Simulation summary

| Compound | Case | Functional | Remark | Solution energy (taking up bixbyite Lu2O3 and giving off monoclinic ZrO2) [eV per Lu] | Magnitude of the change on doping in the vacuum-level step [eV] |
|---|---|---|---|---|---|
| free-standing (101) slab of tetragonal (P42/nmc) ZrO2 with 6 cation layers | Miller indices referred to a 3.6 × 3.6 × 5.2 Å cell, clean surfaces, 2 Lu substituting for Zr and 1 O vacancy per 45 Å² cell, dopants in the central layers | r²SCAN+rVV10 | not checked against measurements; the doped film is only metastable | 0.035 | 0.00 |